First-principles data

tetragonal GeO$_2$(100)/monoclinic As$_2$Te$_3$(001) interface by r2SCAN+rVV10 with HSE06 band edges → E$_v$(film) - E$_v$(substrate) -4.20 eV, E$_c$(film) - E$_c$(substrate) -1.12 eV
orthorhombic Bi$_2$MoO$_6$(100)/cubic ZnSe(110) interface by r2SCAN+rVV10 with HSE06 band edges → E$_v$(film) - E$_v$(substrate) -1.81 eV, E$_c$(film) - E$_c$(substrate) -1.11 eV
R-3m LaSb5O12(10-14) on Pm-3m SrZrO3(110) by r2SCAN+rVV10 with HSE06 band edges → E$_v$(film) - E$_v$(substrate) -0.795 eV, E$_c$(film) - E$_c$(substrate) -0.940 eV
I-42d AgGaTe2(103) on Fm-3m BaO(100) by r2SCAN+rVV10 with HSE06 band edges → E$_v$(film) - E$_v$(substrate) 0.564 eV, E$_c$(film) - E$_c$(substrate) -1.60 eV
orthorhombic SiS$_2$(010)/orthorhombic GeF$_2$(100) interface by r2SCAN+rVV10 with HSE06 band edges → E$_v$(film) - E$_v$(substrate) 0.141 eV, E$_c$(film) - E$_c$(substrate) -1.12 eV
R-3m SrCN2(01-12) on R3m MoS2(0001) by r2SCAN+rVV10 with HSE06 band edges → E$_v$(film) - E$_v$(substrate) 0.338 eV, E$_c$(film) - E$_c$(substrate) 3.34 eV
tetragonal SmSF(001)/cubic Ge(100) interface, coincidence cell 3 by r2SCAN+rVV10 with HSE06 band edges (remark: 4f levels left out) → E$_v$(film) - E$_v$(substrate) -2.62 eV, E$_c$(film) - E$_c$(substrate) -1.25 eV
cubic GaAs(110)/rhombohedral B(11$\bar{2}$0) interface by r2SCAN+rVV10 with HSE06 band edges → E$_v$(film) - E$_v$(substrate) -0.862 eV, E$_c$(film) - E$_c$(substrate) -1.61 eV
cubic Mg$_2$Sn(110)/cubic Si(100) interface, coincidence cell 4 by r2SCAN+rVV10 with HSE06 band edges → E$_v$(film) - E$_v$(substrate) 0.566 eV, E$_c$(film) - E$_c$(substrate) -0.509 eV
rhombohedral Ba$_3$P$_2$O$_8$(0001)/cubic CdTe(100) interface, coincidence cell 3 by r2SCAN+rVV10 with HSE06 band edges → E$_v$(film) - E$_v$(substrate) -1.56 eV, E$_c$(film) - E$_c$(substrate) 4.20 eV
cubic RbHgF$_3$(100)/cubic RbCaF$_3$(100) interface by r2SCAN+rVV10 with HSE06 band edges → E$_v$(film) - E$_v$(substrate) 2.36 eV, E$_c$(film) - E$_c$(substrate) -4.14 eV
cubic KH(100)/cubic InP(110) interface by r2SCAN+rVV10 with HSE06 band edges → E$_v$(film) - E$_v$(substrate) -2.95 eV, E$_c$(film) - E$_c$(substrate) 0.171 eV
orthorhombic OsP$_2$(010)/TiO$_2$(110) [P4$_2$/mnm] interface by r2SCAN+rVV10 with HSE06 band edges → E$_v$(film) - E$_v$(substrate) 1.85 eV, E$_c$(film) - E$_c$(substrate) -0.144 eV
R-3 CaSnO3(10-14) on I-42d ZnSiAs2(110), fit 2 by r2SCAN+rVV10 with HSE06 band edges → E$_v$(film) - E$_v$(substrate) -3.13 eV, E$_c$(film) - E$_c$(substrate) -0.0161 eV
cubic KF(100)/cubic BN(110) interface by r2SCAN+rVV10 with HSE06 band edges → E$_v$(film) - E$_v$(substrate) -3.93 eV, E$_c$(film) - E$_c$(substrate) -1.32 eV
trigonal Si$_3$N$_4$(10$\bar{1}$0)/orthorhombic Sr$_2$Ta$_2$O$_7$(010) interface by r2SCAN+rVV10 with HSE06 band edges → E$_v$(film) - E$_v$(substrate) 1.73 eV, E$_c$(film) - E$_c$(substrate) 3.51 eV
I-42d AgAlS2(101) on Fd-3m Si(110) by r2SCAN+rVV10 with HSE06 band edges → E$_v$(film) - E$_v$(substrate) -1.22 eV, E$_c$(film) - E$_c$(substrate) 0.855 eV
hexagonal ZnO(11$\bar{2}$0)/monoclinic Mg$_3$P$_2$O$_8$(011) interface by r2SCAN+rVV10 with HSE06 band edges → E$_v$(film) - E$_v$(substrate) 1.44 eV, E$_c$(film) - E$_c$(substrate) -3.28 eV
cubic La$_2$Hf$_2$O$_7$(110)/cubic NbFeSb(110) interface by r2SCAN+rVV10 with HSE06 band edges → E$_v$(film) - E$_v$(substrate) -2.98 eV, E$_c$(film) - E$_c$(substrate) 1.67 eV
P63/mmc MoSe2(0001) on R-3m AgScO2(0001) by r2SCAN+rVV10 with HSE06 band edges → E$_v$(film) - E$_v$(substrate) -0.365 eV, E$_c$(film) - E$_c$(substrate) -2.49 eV
tetragonal RbAgO(110)/tetragonal CaMoO$_4$(001) interface by r2SCAN+rVV10 with HSE06 band edges → E$_v$(film) - E$_v$(substrate) 3.43 eV, E$_c$(film) - E$_c$(substrate) 1.49 eV
cubic Cu$_3$VS$_4$(100)/hexagonal Li$_3$N(10$\bar{1}$0) interface by r2SCAN+rVV10 with HSE06 band edges → E$_v$(film) - E$_v$(substrate) -1.00 eV, E$_c$(film) - E$_c$(substrate) -1.01 eV
tetragonal SrS$_2$(001)/cubic SrSe(100) interface by r2SCAN+rVV10 with HSE06 band edges → E$_v$(film) - E$_v$(substrate) -1.11 eV, E$_c$(film) - E$_c$(substrate) -1.68 eV
rhombohedral CrCl$_3$(0001)/hexagonal MoSe$_2$(0001) interface by r2SCAN+rVV10 with HSE06 band edges → E$_v$(film) - E$_v$(substrate) -2.91 eV, E$_c$(film) - E$_c$(substrate) -0.394 eV